Calculated properties

Formula; Symmetry; Case; Method; Remark; Result
Cr3Si; Pm-3n; Si randomly substituted for Cr, c = 6.2/100 per lattice site, or 8% relative to Cr sites only; DFT-PBEsol; -; "root-mean-square displacement of the atoms from their lattice sites 0.04 Å; largest principal strain against the perfect crystal at equal volume (in any cell, uncertain by up to 2 points) 0.2 %"
an antiparallel bilayer of CdBr2 on InSe sliding from AbbA BaC to AbbA CbA stacking; -; sites lettered from the bottom, anions in capitals, strained to a common lattice; rev-vdW-DF2; "not checked against measurements; sensitive to the choice of valence shells"; "interlayer binding energy (in AbbA CbA stacking) 13.78 meV/Å²; sliding barrier (out of AbbA CbA stacking) 17.53 meV per unit cell; sliding barrier per area (out of AbbA CbA stacking) 1.256 meV/Å²; sliding barrier (out of AbbA BaC stacking) 14.06 meV per unit cell; peak interlayer shear stress (out of AbbA CbA stacking) 270 MPa"
Al3Sc; Pm-3m; Ge solute, element-rich limits at μi = μi(pure element) or where a vacancy formation energy reaches zero, other compounds neglected; RPBE on r2SCAN geometries; the same calculation in r2SCAN missed its lab check; "equilibrium activation energy of diffusion by Al vacancies, from its most stable site (Al-rich) 2.15 eV; equilibrium activation energy of diffusion by Al vacancies, from its most stable site (Sc-rich) 1.57 eV"
clean molybdenum (110) surface; -; "reaction MoO2Cl2 → MoO2Cl* + Cl* at a full inhibitor layer of diethyl sulfide (bound by Et2S → C2H5S* + C2H5*; 2.6 per nm²), less one molecule per cell,, cell footprint 1.54 nm², gas pressure set to 10 Pa"; transition-state theory on optB88-vdW//r2SCAN+rVV10; "not checked against measurements; an upper limit; the reference layer relaxed to a lower form; with estimated vibrations"; "log10 of the net rate per site in s⁻¹, ignoring competing reactions (250 °C) 4.2; log10 of the net rate per site in s⁻¹, ignoring competing reactions (400 °C) 4.2; log10 of the net rate per site in s⁻¹, ignoring competing reactions (550 °C) 4.1"
Al2O3 on InGaZn4O7 (both amorphous); -; "O atom (bonded to 1 H at 0.96 Å, 2 Zn at 1.97 to 2.08 Å and 1 In at 2.22 Å; bonded to the added H; 2.9 Å into the amorphous InGaZn4O7 from the interface) at Al on Zn's site with added H (charge +2; 2.2 Å into the amorphous InGaZn4O7 from the interface) in a stack"; HSE06 ΔSCF; "atoms' shifts narrowly missed their lab check; one small model of the interface; includes a wider rearrangement of the stack"; core-level O 1s binding-energy shift (relative to the same atom without the defect) 2.52 eV
aqueous [Cr(H2O)6]³⁺ ion; -; quartet state, octahedral geometry; ωB97M-V/SMD//B3LYP-D4 with no outer waters; -; "lowest Wiberg bond order from Cr to water 0.36; highest Wiberg bond order from Cr to water 0.37"
TiSi2; Fddd; dissolved Ag, rich limits set by the pure elements or spontaneous vacancies, ignoring other compounds; RPBE on r2SCAN geometries; not checked against measurements; "equilibrium activation energy of diffusion as an interstitial, from its most stable site (Ti-rich) 3.15 eV; equilibrium activation energy of diffusion as an interstitial, from its most stable site (Si-rich) 2.77 eV"
hydroxylated α-cristobalite SiO2(101) (single silanols, 4.9 OH/nm²); -; "C atom (in C4H10AlO4; bonded to H, O and 2 C) of the adsorbed product of the step O-AlMe(OiPr)* + O3 → O-Al(OiPr)(CH2-OOOH)* (earlier: AlMe2(OiPr) monomer binds at O-H and loses Me as CH4), at a coverage of 0.61/nm²"; PBEsol ΔSCF on r2SCAN+rVV10 geometries; "its lab check passed, but had no case like this; the product may have lower forms"; core-level C 1s binding energy (from the vacuum level of the adsorbate-free surface, calibrated to one measured line) 291.90 eV